Within PW91, a 2D form of Sn2SiGeSe8 (remark: doubtful: it includes the strain energy of another functional's geometry) is found to have a mixing energy relative to isostructural SnGeSe4 and SnSiSe4 sheets of -0.626 meV atom⁻¹.